Formula & Space group & System & Theory & Remark & ω$_{max}$(Γ) [cm^-1] \\
\hline
Co3 Fe2 Pt3 & Pmmm, No. 47 & - & EAM (force field) & without LO-TO splitting & 261 \\
Al2 N1 P1 & P3m1, No. 156 & +0.5% (0001) biaxial strain & DFT-LDA & without LO-TO splitting & 650 \\
Cd1 Hg1 S1 Te1 & Pmm2, No. 25 & - & GGA-PBE & without LO-TO splitting & 220 \\
Al2 Ga1 Sb3 & P3m1, No. 156 & - & GGA-PBE & without LO-TO splitting & 314 \\